DFT results

* Hf2Sc2Y2RbB10O2 (No. 187): DFT (r2SCAN) energy of formation -1.27 eV/atom